Calculated properties

## PtPdSn [C2/m]
optPBE-vdW results
density of states within about 0.2 eV of the Fermi level: 0.490 states/eV per atom

## orthorhombic ordered SrRu2GeAs0.5P0.5 [Amm2]
hybrid DFT (HSE06) results
computed band gap: 0.00 eV